{"compound": "CdIn4P4Se", "space_group": "R3m, no. 160", "method": "HSE06+SOC", "ni(600 K) [cm⁻³]": 7.1e+13}